## HfIr [P4/mmm]
DFT (PBEsol) results
density of states within about 0.2 eV of the Fermi level: 0.749 states/eV per atom
mean Fermi velocity: 5.158 10⁵ m/s
shear modulus (Hill average): 67.76 GPa
Young's modulus (Hill average): 184.9 GPa
elastic constant C11: 304.2 GPa
elastic constant C12: 161.0 GPa

## Zn7S5Se2 [#12]
DFT (r2SCAN) results
density of states within about 0.4 eV of the Fermi level: 0.112 states/eV per atom